* C$_{2}$H$_{10}$Cl$_{2}$N$_{2}$O [P2$_{1}$/c]: r2SCAN+rVV10 main component V$_{zz}$ of the EFG tensor at O -15.8 ×10²¹ V/m², EFG asymmetry parameter η at the O site 0.95, modulus of the oxygen nuclear quadrupole coupling e²Qq/h 9.78 MHz, highest-frequency O NQR line 2.61 MHz